Simulation summary

[r2SCAN+U] MnInGaF6 (2-1-14) (P312, No. 149), 2 F (out of MnInGaF4) termination above F, MnInGaF2 (out of MnInGaF4) and F: γ_surf = 0.24 J/m^2
[r2SCAN with HSE06 band edges] Ca2LaNbO6 (Pc, No. 7), lanthanum-site magnesium, growth conditions giving the lowest defect formation energy: formation energy for EF in the middle of the band gap = 0.70 eV
[HSE06 hybrid DFT] Au3SbS3 (R3c, No. 161), sulfur-site phosphorus: donor level (+1/0) above Ev = 0.30 eV, donor level (+1/0) below Ec = 1.71 eV, acceptor level (0/-1) above Ev = 0.97 eV, acceptor level (0/-1) below Ec = 1.04 eV
[r2SCAN with HSE06 band edges] GaAlN2 (Pmc21), Ga vacancy, in the growth that favours it most: formation energy for EF in the middle of the band gap = 6.90 eV
[r2SCAN with HSE06 band edges] 6H-rubidium magnesium trifluoride, magnesium-site lithium, 4f position, fractional coordinates 1/3, 2/3, 0.65 (remark: further charges may be stable): free-to-bound emission linewidth at room temperature (electron capture in charge state 0) = 0.98 eV
[HSE06 hybrid DFT] chalcopyrite copper indium selenide, copper-site magnesium (remark: further charges may be stable): donor level (+1/0) above Ev = 0.85 eV, donor level (+1/0) below Ec = 0.00 eV
[r2SCAN meta-GGA] Ta6Co16Si7 G phase (110), 2 Co termination above 2 Ta: WF = 4.54 eV
[r2SCAN+rVV10] BaSrSeS (10-11) (R3m, No. 160), half a layer of Ba termination above S, from the bulk band edges: VBM depth below vacuum = 3.73 eV
[r2SCAN+rVV10] Na2YbCdSb2 (Pmc21), (011) surface, ending in Na over Na and Sb and, on the other side, ending in Yb over Sb: average surface energy of the two slab faces = 0.73 J/m^2, directionally averaged mean tensile surface stress f = 0.4 N/m
[r2SCAN meta-GGA] LaRhIrGe2 (101) (P4/nmm, No. 129), half a layer of La termination above RhGe: mean of the two principal surface stresses (tension positive) = 2.0 N/m
[HSE06 hybrid DFT] Ga2Te3 (gallium sesquitelluride) (Cc, No. 9), gallium self-interstitial: transition level (+3/+1) above Ev = 0.39 eV, transition level (+3/+1) below Ec = 0.96 eV, donor level (+1/0) above Ev = 1.33 eV, donor level (+1/0) below Ec = 0.02 eV
[r2SCAN meta-GGA] MgIrAsO6 (0001) (P-31c, No. 163), half a layer of Mg termination above 3 O: outward relaxation of surface Mg atoms relative to the slab center = -1.57 angstrom
[DD-RSH-CAM] CdZn3Se4 (P-4m2, No. 115), missing selenium atom, Wyckoff position 2g (0, 0.5, 0.14) (remark: further charges may be stable): transition level (+2/0) above Ev = 1.11 eV, transition level (+2/0) below Ec = 1.58 eV
[HSE06 hybrid DFT] α-quartz SiO2 (P3221), Si vacancy (remark: the host may rearrange around v_Si(-2); v_Si(-3) may not be converged): triple acceptor level (-2/-3) above Ev = 5.40 eV, triple acceptor level (-2/-3) below Ec = 2.39 eV
[r2SCAN with HSE06 band edges] Mg2(BO3)F (Pnma), interstitial H, in the growth that favours it most: formation energy for EF in the middle of the band gap = 1.09 eV
[r2SCAN meta-GGA] cubic barium bismuth oxide (211) (Fm-3m, No. 225), half a layer of O termination above BaBiO: WF = 4.34 eV